Computed values

Formula & Functional & Remark & Result \\
\hline
amorphous Ti91Si9 oxide & r2SCAN with HSE06's shift & a learned potential made the glass & calculated Tauc optical gap 4.03 eV; refractive index (633 nm) 2.364 \\
glassy Sb$_{40}$Te$_{28}$S$_{32}$ (at.%) & r2SCAN with HSE06's shift & a learned potential made the glass; this method failed a lab check: Tauc gap, between like materials & calculated Tauc optical gap 0.978 eV \\
glassy TiO$_{2}$–Bi$_{2}$O$_{3}$ (93.6 mol% TiO$_{2}$, 6.4 mol% Bi$_{2}$O$_{3}$) & r2SCAN with HSE06's shift & a learned potential made the glass & calculated Tauc optical gap 3.86 eV; refractive index (633 nm) 2.440 \\
glassy La$_{2}$O$_{3}$–ZrO$_{2}$ (83.5 mol% La$_{2}$O$_{3}$, 16.5 mol% ZrO$_{2}$) & r2SCAN with HSE06's shift & a learned potential made the glass & calculated Tauc optical gap 5.05 eV; refractive index (633 nm) 2.089 \\